We ran r2SCAN+U on orthorhombic BaSr₃Co₄O₁₂ (Pmm2, orthorhombic) and found that its magnetic moment is 0.0 μB/atom.
When Fe2As (Pnma) is calculated with DFT (r2SCAN), the magnetic moment is 0.0 μB/atom.
When trigonal Cs₂GaH₃ (P3̄m1, trigonal) is calculated with HSEsol, the magnetic moment is 0.0 μB/atom.
When monoclinic FeBrF (Cm, monoclinic) is calculated with r2SCAN+rVV10, the magnetic moment is 1.3 μB/atom.
We ran DFT (r2SCAN) on tetragonal Ba₂CoRuO₆ (I4/mmm, tetragonal) and found that its magnetic moment is 0.0 μB/atom.
When monoclinic manganese(II) chloride (Cm, monoclinic) is calculated with DFT (PBE), the magnetic moment is 0.0 μB/atom.
We ran r2SCAN+U on VO(AsO4) (Cc) and found that its magnetic moment is 0.0 μB/atom.
We ran r2SCAN+rVV10 on tetragonal LiBeBN₂ (I4̄m2, tetragonal) and found that its magnetic moment is 0.0 μB/atom.